Computed values

Within DFT-PBEsol, S at the asymmetric 35.4° grain boundary (1 -4 1)/(-11 -4 5) (Σ27) in L12 Al3Sc (lowest-energy solute arrangement identified, 1.88 per nm²) (remark: not checked against measurements; the solute changed the boundary's structure; counted from an added atom in the bulk, though it's lower there on a host's site; a lower structure may exist) is found to have a segregation energy from an interstitial site in bulk Al3Sc (negative if bound) (mean per solute atom) of -3.60 eV.